DFT results

gaseous Sc(NMe2)2(OH)⁺ (doublet, cation of: bis(dimethylamido)(hydroxo)scandium) was studied in ωB97X-D3(BJ), where its shortest Sc-N distance (center to ligand) equals 1.914 Å, its longest Sc-N distance (center to ligand) equals 2.249 Å, its Sc-O distance equals 1.835 Å, its N-Sc-N angle equals 115 degrees, its smallest N-Sc-O angle equals 108 degrees and its largest N-Sc-O angle equals 121 degrees.